DFT results

| compound | symmetry | system | method | remark | smallest-magnitude principal value of the ¹⁷⁷Hf hyperfine tensor [MHz] | ¹⁷⁷Hf A-tensor eigenvalue of intermediate magnitude [MHz] | largest-magnitude principal value of the ¹⁷⁷Hf hyperfine tensor [MHz] |
|---|---|---|---|---|---|---|---|
| monoclinic hafnium oxide | P21/c | barium incorporated on the hafnium sublattice complexed with carbon incorporated on the oxygen sublattice (BaHf–CO), charge +1, spin 1/2, on the O site with 3 Hf at a mean 2.08 Å, about C1 symmetry, nucleus: Hf with 7 O at 2.03 to 2.24 Å and 1 C at 2.46 Å, 2.46 Å from the atom with the most spin | HSE06 | this charge is never the stable one; the isotropic part lacks core polarization | -9.92 | -15.8 | -17.1 |